We ran AM05 on calcium carbide (CaC2) (space group I4/mmm, #139) and found that its hole effective mass (harmonic mean over directions) is 2.403 m_e.